Simulation summary

[SOGGA] cesium nickel chloride (Cs2NiCl5) (space group I4mm): formation energy from the elements = -1.32 eV/atom